Simulation summary

O1-cobalt dioxide | r2SCAN+U+rVV10 (remark: the magnetic order is undecided) | largest atomic moment: 1.04 μB | magnetisation: 0.00 T
Bi2IrVTe6 (P21/c) | r2SCAN+rVV10 | volume: 28.9 Å³ per atom
V3W5Cu2 (P-1, triclinic) | DFT-r2SCAN | energy above competing phases: 25 meV/atom | cohesive energy: 6.21 eV/atom | states at Fermi level: 0.47 per eV per atom
Fe2CuBe2Al (P4/mmm, tetragonal) | DFT-r2SCAN | density: 5.71 g/cm³ | energy above competing phases: 97 meV/atom | cohesive energy: 4.20 eV/atom | states at Fermi level: 0.34 per eV per atom
Ca11Fe2O14 (P-3m1, trigonal) | r2SCAN+U | largest atomic moment: 3.70 μB | magnetisation: 0.00 T | lead of parallel spins over the best other order: -122 meV per magnetic atom
MgSc2O4 (Cmc21, orthorhombic) | DFT-r2SCAN | volume: 10.5 Å³ per atom
HfTi2O6 (R-3m, rhombohedral) | DFT-r2SCAN | net moment: 0.00 μB per atom
In5C3 (P-3m1) | DFT-r2SCAN | net moment: 0.00 μB per atom
AuGa3O6 (P21/m, monoclinic) | DFT-r2SCAN | volume: 12.2 Å³ per atom
bixbyite-type thulium(III) sulfide | DFT-r2SCAN | shear modulus: 31 GPa | Young's modulus: 82 GPa
TeSO (P-1), no spin | r2SCAN+rVV10 | energy of formation: -0.55 eV per atom
Cu2BeO3 (P-4m2, tetragonal) | r2SCAN+U | net moment: 0.00 μB per atom
Ti2SnO5 (C2/m) | PET-MAD, harmonic, on a structure that the potential relaxed and DFT didn't | lowest optical phonon at Γ (negative if imaginary) by a learned potential: 56 cm⁻¹ | highest phonon at Γ without the LO shift by a learned potential: 751 cm⁻¹ | lowest phonon among the waves that double the cell (negative if imaginary) by a learned potential: -38 cm⁻¹ | most imaginary phonon (negative, or 0 if there is none) by a learned potential: -38 cm⁻¹ | top of the phonon spectrum by a learned potential: 789 cm⁻¹
Ru3Bi5 (P-3) | r2SCAN+rVV10 | energy of formation: 0.05 eV per atom
CuAuCrO5 (Cmmm, orthorhombic) | r2SCAN+U | energy of formation: -0.92 eV per atom
Cr3Pt4Ga (P4/mmm, tetragonal) | DFT-r2SCAN | largest atomic moment: 3.25 μB | magnetisation: 0.36 T | size of the spin polarisation at Fermi level: 27 % | lead of parallel spins over the best other order: -340 meV per magnetic atom
needle-like SrHfSe3 (Pnma) | DD-r2SCANH with spin-orbit coupling | calculated band gap: 1.10 eV
NaSrCd2GeBi (P3m1, trigonal) | r2SCAN+rVV10 | volume: 26.3 Å³ per atom
CaFe2As2 (I4/mmm) | DFT-r2SCAN | net moment: 0.00 μB per atom
PbNdMgOsO6 (P21, monoclinic) | DFT-r2SCAN | shear modulus: 70 GPa | Young's modulus: 183 GPa
Mg2TaO4 (P3m1, trigonal) | DFT-r2SCAN | density: 6.13 g/cm³ | energy above competing phases: 128 meV/atom | cohesive energy: 6.12 eV/atom
Ag2SiO3(O2) (P21, monoclinic) | DFT-r2SCAN | largest atomic moment: 0.50 μB | magnetisation: 0.00 T | lead of parallel spins over the best other order: -15 meV per magnetic atom
ZnNiBO4 (Pnma, orthorhombic) | r2SCAN+U | volume: 9.0 Å³ per atom
Gd2Ni2O5 (R32) | r2SCAN+U | net moment: 0.16 μB per atom
Y3GeTaCl5 (P1, triclinic) | r2SCAN+rVV10 | energy of formation: -1.87 eV per atom
GeSbSe4 (C2/m, monoclinic) | r2SCAN+rVV10 | density: 4.50 g/cm³ | energy above competing phases: 134 meV/atom | cohesive energy: 3.08 eV/atom
IrO3 (iridium trioxide) (R-3c, rhombohedral) | r2SCAN+rVV10 | density: 9.53 g/cm³ | cohesive energy: 4.69 eV/atom | states at Fermi level: 0.429 per eV per atom
ScNi3H (P63/mmc, hexagonal) | DFT-r2SCAN | volume: 10.3 Å³ per atom
Ni3Fe6TeO15 (R3, rhombohedral) | r2SCAN+U | largest atomic moment: 3.91 μB | magnetisation: 0.09 T | lead of parallel spins over the best other order: -170 meV per magnetic atom
Ba3RhNb4O15 (P4/mbm, tetragonal) | DFT-r2SCAN (remark: the magnetic order is undecided) | largest atomic moment: 0.45 μB | magnetisation: 0.04 T | size of the spin polarisation at Fermi level: 100 % | lead of parallel spins over the best other order: 0.0 meV per magnetic atom
Cr2NbO6 (P21) | r2SCAN+U (remark: the magnetic order is undecided) | largest atomic moment: 2.16 μB | magnetisation: 0.61 T | size of the spin polarisation at Fermi level: 100 % | lead of parallel spins over the best other order: 1 meV per magnetic atom
YFe2SiC (Cmcm, orthorhombic) | DFT-r2SCAN | bulk modulus: 143 GPa